Simulation summary

Compound; Space group; Method; Random phase approximation correction to the energy above the starting structure [meV atom⁻¹]; Energy with respect to the starting phase in the random-phase approximation [meV atom⁻¹]
CsH; Cmcm; the RPA on two polymorphs; 0.0; 0.0